Ba$_3$CeNi$_2$O$_8$ (space group #164) by r2SCAN+U shifted to the HSE06 gap -> RI (long-wavelength limit) 2.09, electronic dielectric constant 4.35, refractive index at a wavelength of 589 nm 2.19, long-wavelength birefringence 0.209, birefringence at 589 nm 0.252, V-number 13
Co$_3$Fe$_5$ (space group #123) by DFT-r2SCAN -> K$_0$ 201 GPa
Sr2CuF6 (space group Cmce) by DFT-r2SCAN -> saturation magnetization 0.087 T
Ag$_2$BaGeSSe$_3$ (space group #8) by r2SCAN+rVV10 -> cell volume per atom 25.5 Å³ per atom
Al$_4$Ge$_2$PtY (space group #166) by DFT-r2SCAN -> optical dielectric constant (real part, 633 nm) 13, imaginary permittivity ε″ at 633 nm 24
FeO$_6$V$_2$ (space group #12) by r2SCAN+U -> single-crystal elastic constant C11 125 GPa, single-crystal elastic constant C12 75.6 GPa, single-crystal elastic constant C13 28.7 GPa, single-crystal elastic constant C22 227 GPa, single-crystal elastic constant C23 65.1 GPa, single-crystal elastic constant C33 89.0 GPa
AlBiS$_3$ (space group #40) by r2SCAN+rVV10 -> closest Al–S contact distance 2.21 Å, closest Bi–S contact distance 2.70 Å
Al$_4$CaNb$_2$ (space group #139) by DFT-r2SCAN -> ε″ (interband, 3 eV) 15, ε″ (interband, 5 eV) 11